MgZnZr (space group P4/nmm, tetragonal)
functional: DFT-LDA
energy of formation: -0.14 eV/atom

CsRhS2 (space group R3m, rhombohedral)
functional: MACE-MPA-0 (machine-learned potential)
shear modulus (Hill average): 33.68 GPa
Young's modulus (Hill average): 86.05 GPa
elastic constant C11: 122.9 GPa
elastic constant C12: 41.77 GPa
elastic constant C13: 35.83 GPa
elastic constant C33: 109.5 GPa

Al2BaO6Ti (space group P4/mmm, tetragonal), same cell size and shape as BaAl2HfO6
functional: LAK
mean electron mass: 1.13 m_e

Ba2LaBiO6 (space group R-3)
functional: HSE06 hybrid DFT
remark: doubtful
hole mass (harmonic mean over directions): 1.103 m_e

Mg3PbS6Zn2 (space group P1, triclinic), same cell size and shape as Mg3HgZn2S6
functional: r2SCAN meta-GGA
hole mass (harmonic mean over directions): 1.005 m_e

MnNb2Zr (space group P4/mmm, tetragonal), uniaxially strained by +4.5% along [110], zero transverse strain
functional: r2SCAN meta-GGA
mean distance to the nearest neighbour: 2.748 Å
shortest distance from Nb to its first shell of neighbours: 2.641 Å
longest distance from Nb to its first shell of neighbours: 3.155 Å

SiSe2 (space group P-3m1)
functional: r²SCAN+D3(BJ)
shear modulus (Hill average): 28.13 GPa
Young's modulus (Hill average): 68.63 GPa
elastic constant C11: 171.0 GPa
elastic constant C12: 39.08 GPa
elastic constant C13: 7.81 GPa

anatase titania, strained +1.5% in shear between [001] and [110]
functional: r2SCAN meta-GGA
remark: doubtful
hole mass (harmonic mean over directions): 1.473 m_e
observed: unstrained TiO2 (anatase, I41/amd): hole mass 0.8 m_e (298 K)

Ni3Pt3Ti2 (space group Pmmm, orthorhombic), uniaxial [010] strain of +1%
functional: r2SCAN meta-GGA
longest distance from Pt to its first shell of neighbours: 2.736 Å
mean transverse strain: -0.326 %

FeHfHg4 (space group F-43m, cubic)
functional: r2SCAN meta-GGA
computed band gap: 0.00 eV

BeHg2SeTe2 (space group Cm, monoclinic)
functional: DFT (PBEsol)
computed band gap: 0.00 eV

Co2Ni3 (space group I4/mmm, tetragonal), same cell size and shape as Rh2Ni3
functional: DFT (PBEsol)
density of states within about 0.2 eV of the Fermi level: 1.373 states/eV per atom
magnetocrystalline anisotropy (positive for an easy axis): -0.003 meV/atom
magnetocrystalline anisotropy per volume (positive for an easy axis): -0.035 MJ/m³
orbital moment of the most magnetic element: 0.094 μB
observed: unstrained Co0.4Ni0.6 (alloy, Fm-3m): magnetic anisotropy constant -0.0074 MJ/m³ (293 K, K1; composition in %)

COTe (space group R3m, rhombohedral)
functional: PBEsol+D3
remark: without LO-TO splitting
top optical phonon: 1940 cm-1

NiTa3 (space group Pm-3n, cubic), same cell size and shape as Ta3Ru
functional: PBEsol+DMFT
largest lasting moment of a d shell in the paramagnet: 0.061 μB
largest instantaneous moment of a d shell: 1.093 μB
mass enhancement of the quasiparticles: 1.080

HfZr3Ti3Ga (space group P3m1)
functional: r2SCAN meta-GGA
density: 6.972 g/cm³
mean distance to the nearest neighbour: 2.921 Å
lattice constant a: 6.123 Å
lattice constant c: 9.765 Å
mean distance from the Ga site to its 12 nearest neighbours: 3.024 Å

CsNa2O4P (space group I-42m, tetragonal), same cell size and shape as CsNa2VO4
functional: DFT (PBEsol)
mean distance to the nearest neighbour: 1.967 Å
mean distance from the P site to its 4 nearest neighbours: 1.568 Å